First-principles data

Crystal & System & Theory & Remark & Result \\
\hline
Si(110) with a single hydrogen atom chemisorbed on each first-layer silicon atom & etch step (*Si)(*SiH)2SiH + H2O(g) → (*Si)(*SiH)SiH(OH) + *SiH2 (H2O breaking the Si-Si chain bond), simulation cell of 1.25 nm² & HSE06-D3(BJ)//r²SCAN+rVV10 & r2SCAN+rVV10 missed its lab check on barriers & activation barrier relative to the adsorbed reactants 1.88 eV; saddle-point energy relative to the separated-reactant asymptote 1.75 eV; E_a,rev 1.44 eV; overall reaction barrier, taken as the greatest climb from any state to one after it 1.88 eV \\
amorphous SiO2 with 4.1 OH per nm² & etch step (*O)3Si(OH) + SF4(g) → (*O)3SiF + SF3(OH)(g) (SF4 replacing OH), at a site where one Si atom starts bonded to O at 1.59, O at 1.61, O at 1.64, O at 1.65 Å, 1.45 nm² cell & r²SCAN+rVV10 & this method missed its lab check on barriers; one patch of a glass that a learned potential made; one site of one small amorphous model; the surface is metastable, as it has a lower form & activation barrier relative to the adsorbed state 1.12 eV; saddle-point energy relative to the separated reactants 0.58 eV; reverse activation energy from the adsorbed products 1.23 eV \\